a-ZrO2/crystalline V3TaC4 interface, with 4.5 interfacial O atoms per nm²
functional: DFT (r2SCAN)
remark: a learned potential made the glass
metal work function after separation from the dielectric: 5.233 eV